Calculated properties

Ca3TaN3 in Cmcm by HISS → theoretical min. direct gap 1.290 eV
Al3 Mn2 Pt1 in P4/mmm by PBEsol → atomic volume 12.8 Å³/atom